Y<sub>2</sub>PtPd<sub>5</sub> (space group Pbam), neutral Pt on the Y site (Pt<sub>Y</sub>), 32 atoms/cell by GGA-PBEsol => DOS within ~0.4 eV of E<sub>F</sub> 0.697 states/eV per atom
Cr3Si-type Mo<sub>3</sub>Al, Pd incorporated on the Mo sublattice (Pd<sub>Mo</sub>), 1 in every 24 substituted by r2SCAN meta-GGA => DOS within ~0.4 eV of E<sub>F</sub> 0.517 states/eV per atom